Simulation summary

When MgFeO2 (#166) (ε_biax = +1.6% in the (0001) plane, all other strains zero) is calculated with DFT (PBEsol), the net moment is 1.0 μB per atom.

When rutile VO2 is calculated with PBE+U, the net moment is 0.3 μB per atom.